compound & theory & remark & log10 k$_∞$ (s⁻¹), upper bound, 200 °C & log10 k$_∞$ (s⁻¹), upper bound, 300 °C & log10 k$_∞$ (s⁻¹), upper bound, 400 °C \\
\hline
gas-phase reaction SF5 → SF4 + F & a collision-limit estimate on ωB97M-V//PBE0-D3(BJ) & not checked against measurements & 0.2 & 3.2 & 5.3 \\
the gas-phase reaction Ru(CO)4(PF3) → Ru(CO)3(PF3) + CO & a collision-limit estimate on ωB97M-V//PBE0-D3(BJ) & not checked against measurements & 2.7 & 5.3 & 7.2 \\